Calculated properties

With r²SCAN+rVV10, we obtain for the reaction Ru(tmm)(CO)3 → C7H5O3Ru* + H* (by C-H scission; Ru(tmm)(CO)3 = tricarbonyl(trimethylenemethane)ruthenium) at a full inhibitor layer of trimethoxy(propyl)silane (bound by Si(nPr)(OMe)3 → SiC5H13O2* + CH2O* + ½ H2; 2.0 per nm²) on bare W(110) (1.48 nm² cell) (remark: an unconfirmed saddle; the inhibitors move aside, over an unknown barrier) a reacting C-H distance at the transition state of 1.58 Å, a reacting H-W distance at the transition state of 1.83 Å and a reacting C-W distance at the transition state of 2.16 Å.
With r²SCAN+rVV10, we obtain for the reaction HfCp(NMe2)3 → C11H22HfN3* + H* (by C-H scission; HfCp(NMe2)3 = (cyclopentadienyl)tris(dimethylamido)hafnium) at a full inhibitor layer of methanethiol (bound by MeSH → CH3S* + ½ H2; 6.3 per nm²), less one molecule per cell, on bare Ru(0001) (1.57 nm² cell) (remark: the inhibitors move aside, over an unknown barrier) a reacting C-H distance at the transition state of 1.81 Å, a reacting H-Ru distance at the transition state of 1.72 Å and a reacting C-Ru distance at the transition state of 2.68 Å.
With r²SCAN+rVV10, we obtain for the reaction HfCp(NMe2)3 → C11H22HfN3* + H* (by C-H scission; HfCp(NMe2)3 = (cyclopentadienyl)tris(dimethylamido)hafnium) at a full inhibitor layer of hexafluoroacetylacetone (enol) (bound by Hhfac → C5HO2F6* + ½ H2; 2.7 per nm²) on clean copper (111) surface (1.48 nm² supercell) (remark: an unconfirmed saddle; the inhibitors move aside, over an unknown barrier) a reacting C-H distance at the transition state of 1.71 Å, a reacting H-Cu distance at the transition state of 1.79 Å and a reacting C-Cu distance at the transition state of 3.02 Å.
Calculations on the reaction Ru(tmm)(CO)3 → C7H5O3Ru* + H* (by C-H scission; Ru(tmm)(CO)3 = tricarbonyl(trimethylenemethane)ruthenium) at a full inhibitor layer of bis(dimethylamino)dimethylsilane (bound by SiMe2(NMe2)2 → SiC6H17N2* + ½ H2; 0.7 per nm²) on clean cobalt (0001) surface (1.47 nm² supercell) with r²SCAN+rVV10 yield a reacting C-H distance at the transition state of 1.72 Å, a reacting H-Co distance at the transition state of 1.52 Å and a reacting C-Co distance at the transition state of 1.92 Å.
Calculations on the reaction Ru(EtCp)2 → C14H17Ru* + H* (by C-H scission; Ru(EtCp)2 = bis(ethylcyclopentadienyl)ruthenium) at a full inhibitor layer of acetic acid (bound by AcOH → C2H3O* + O* + ½ H2; 3.9 per nm²), less one molecule per cell, on clean molybdenum (110) surface (1.54 nm² supercell) with r²SCAN+rVV10 yield a reacting C-H distance at the transition state of 1.62 Å, a reacting H-Mo distance at the transition state of 1.87 Å and a reacting C-Mo distance at the transition state of 2.28 Å.